Computed values

## reaction PtCl2(CO)2* → PtCl2(CO)* + CO* on Si-terminated PtSi(011) (axes b < a < c) precovered with 17.7 Pt per nm², A = 1.58 nm²
r2SCAN+rVV10//rev-vdW-DF2 results
remark: the same calculation in rev-vdW-DF2 missed its lab check on clean surfaces' barriers; the surface itself rearranges; the clean surface's value is doubtful
TS energy shift, covered minus clean surface, gas-referenced: -0.97 eV

## reaction Ru(chd)(CO)3* → Ru(CO)3* + chd* on Al-terminated RuAl(100) precovered with 14.9 Al per nm², 1.61 nm² cell, chd: 1,3-cyclohexadiene
r2SCAN+rVV10//rev-vdW-DF2 results
remark: the same calculation in rev-vdW-DF2 missed its lab check on clean surfaces' barriers; the layer is metastable; the clean surface's value is doubtful; DFT didn't follow the whole path; it binds differently on the clean surface
TS energy shift, covered minus clean surface, gas-referenced: -0.60 eV